The O vacancy (VO) in M-yttrium tantalate (No. 15) (site 8f at 0.24 0.47 0.21) was studied in HSE06, where its (−1/−2) defect level above the top of the valence band equals 5.60 eV and its (−1/−2) defect level below the bottom of the conduction band equals 0.12 eV. Hf-site Nb (NbHf) in monoclinic BaHf$_2$O$_5$ (No. 12) (site 4i at 0.46 0 0.29) was studied in r²SCAN with HSE06 band edges, where its (+1/0) defect level above the top of the valence band equals 3.94 eV, its (+1/0) defect level below the bottom of the conduction band equals 1.17 eV, its (0/−1) defect level above the top of the valence band equals 4.48 eV and its (0/−1) defect level below the bottom of the conduction band equals 0.63 eV. Within r²SCAN with HSE06 band edges, interstitial As (As$_\text{i}$) in triclinic Ag$_2$VO$_2$(AsO$_4$) (No. 2) (remark: further charges may be stable) is found to have a (+3/+2) defect level above the top of the valence band of 1.11 eV, a (+3/+2) defect level below the bottom of the conduction band of 1.79 eV, a (+2/+1) defect level above the top of the valence band of 1.74 eV and a (+2/+1) defect level below the bottom of the conduction band of 1.17 eV. Ge-site Ba (BaGe) in zinc-blende Ge$_{0.5}$Si$_{0.5}$ was studied in HSE06 (remark: further charges may be stable), where its (0/−1) defect level above the top of the valence band equals 0.39 eV, its (0/−1) defect level below the bottom of the conduction band equals 0.71 eV, its (−1/−2) defect level above the top of the valence band equals 0.71 eV and its (−1/−2) defect level below the bottom of the conduction band equals 0.39 eV. Within HSE06, Ge on Cu's site in stannite Cu2CdGeSe4 (I-42m) (remark: further charges may be stable) is found to have a (+2/+1) defect level above the top of the valence band of 0.04 eV, a (+2/+1) defect level below the bottom of the conduction band of 0.80 eV, a (+1/0) defect level above the top of the valence band of 0.85 eV and a (+1/0) defect level below the bottom of the conduction band of 0.00 eV. N on O's site next to a vacancy of O in alpha-quartz SiO2 (P3221) was studied in HSE06 (remark: N_O–v_O(+2) is lower with its parts further apart; a lower state of N_O–v_O(+2) may be missing; N_O–v_O(+2) may not be converged; N_O–v_O(+1) is lower with its parts further apart), where its (+2/+1) defect level above the top of the valence band equals 1.23 eV and its (+2/+1) defect level below the bottom of the conduction band equals 6.58 eV. Within HSE06, S on Ga's site in Cu2GaBS4 (I-4) is found to have a (+1/0) defect level above the top of the valence band of 0.48 eV. Ga on As's site next to Se on As's site in zinc-blende GaAs (F-43m) was studied in r²SCAN, where its (+1/0) defect level above the top of the valence band equals 0.04 eV and its (0/−1) defect level above the top of the valence band equals 0.30 eV. Within HSE06, Fe on Cu's site in BaYCuTe3 (Cmcm) is found to have a (+1/0) defect level above the top of the valence band of 0.71 eV and a (+1/0) defect level below the bottom of the conduction band of 0.46 eV. Within HSE06, an interstitial Ag atom (Ag$_\text{i}$) in amorphous Hf$_{16.67}$Si$_{16.67}$O$_{66.67}$ (mean over sites) (remark: this method failed its lab check; a learned potential made the glass) is found to have a (+1/0) defect level above the top of the valence band of 4.71 eV, a (+1/0) defect level below the bottom of the conduction band of 1.23 eV, a (0/−1) defect level above the top of the valence band of 4.25 eV, a (0/−1) defect level below the bottom of the conduction band of 1.69 eV, a (+1/−1) defect level above the top of the valence band of 4.48 eV and a (+1/−1) defect level below the bottom of the conduction band of 1.46 eV. Interstitial O (O$_\text{i}$) in cubic yttrium carbonate (Y$_2$(CO$_3$)$_3$) (No. 199) was studied in r²SCAN with HSE06 band edges, where its (−1/−2) defect level above the top of the valence band equals 4.20 eV and its (−1/−2) defect level below the bottom of the conduction band equals 3.53 eV. Sb vacancy in Ca6Sb2AsP (P21/c) was studied in DD-RSH-CAM, where its (+3/+2) defect level above the top of the valence band equals 0.54 eV, its (+3/+2) defect level below the bottom of the conduction band equals 1.34 eV, its (+2/+1) defect level above the top of the valence band equals 0.91 eV, its (+2/+1) defect level below the bottom of the conduction band equals 0.97 eV, its (+1/0) defect level above the top of the valence band equals 1.72 eV and its (+1/0) defect level below the bottom of the conduction band equals 0.17 eV.